Simulation summary

Within GGA-PBEsol, the (11-20) surface of Hg4ZnSe5 (space group R3m) (8.7 Å film) (remark: doubtful: it includes the strain energy of another functional's geometry) is found to have a surface energy σ of 0.20 J/m^2.